Crystal, Space group, System, Functional, Remark, Result
LiAlPI, R3m, "(11-20) surface, 6.3 Å film", vdW-DF-cx, "doubtful: the cells may differ in a second way, such as a distortion that only some of them made, so their differences needn't come from the stated change", E_vac − E_VBM 4.93 eV
wurtzite boron monophosphide, -, "neutral vacancy on the boron sublattice, 36-atom cell", HSEsol, doubtful, net μ_spin per cell 0.250 μB; maximum site-projected spin moment 0.064 μB
TiGeSi, "Fdd2, no. 43", -, PET-OMat-S (machine-learned potential), -, ΔH_f -0.46 eV atom⁻¹
Sn4S5Se3, Pm, "sheet, 2 layers", PBE+D3(BJ), doubtful, E_vac − E_VBM 6.04 eV
TiMoTe₄, "P6̄m2, no. 187", -, r²SCAN+rVV10, -, average DOS within approximately ±0.4 eV of the Fermi level 0.318 states/eV per atom
cadmium diiodide, -, "gallium at the cadmium position in a sheet, 1 in 12", rSCAN, -, E_vac − E_VBM 5.64 eV
ordered In₀.₅Ga₀.₅P₀.₅Sb₀.₅, "Pmm2, no. 25", "germanium at the antimony position, 25% Ge", DFT-PBEsol, -, lattice parameter along the a axis 3.993 Å; b-axis lattice constant 4.239 Å; cell length c 6.130 Å; mean dopant–neighbour distance over the 4 closest atoms 2.530 Å; lattice volume change on a per-atom basis -3.360 %
Ti₃VO₈, "C222, no. 21", -, DFT-r2SCAN, doubtful, average DOS within approximately ±0.4 eV of the Fermi level 0.181 states/eV per atom; spin polarization near E_F 95.78 %
RuCu₂, "I4/mmm, no. 139", "(001) facet, 11.6 Å film", DFT-PBE, -, work function 4.70 eV
L10 NiFe, P4/mmm, "(101) surface, 12.3 Å film", r²SCAN+rVV10, -, work function 5.01 eV
PbZnS₂, "R3m, no. 160", "(112̄0) facet, 3.9 Å film", GLLB-SC, -, "calculated direct gap E_g,dir 3.681 eV"
ordered PbS₀.₅Se₀.₅, "R3̄m, no. 166", "(112̄0) facet, 4.2 Å film", DFT-r2SCAN, doubtful: it includes the strain energy of another functional's geometry, surface energy γ 0.23 J m-2
NbMoCr₂N₂, "P4mm, no. 99", "(110) facet, 4.2 Å film", DFT (LDA), doubtful, average DOS within approximately ±0.2 eV of the Fermi level 1.002 states/eV per atom
digallium tetrachloride, "Pnna, no. 52", "(001) facet, 4.7 Å film", HSE06@PBE, -, E_vac − E_VBM 7.58 eV
Hf₆ZrC₇, "R3̄m, no. 166", "scandium at the hafnium position (site 2 of 3), 5.56% Sc", DFT-PBE, -, average DOS within approximately ±0.4 eV of the Fermi level 0.161 states/eV per atom
211 MAX phase Nb₂AlC, -, "(101̄0) facet, 5.4 Å film", DFT-PBE, -, surface energy γ 2.58 J m-2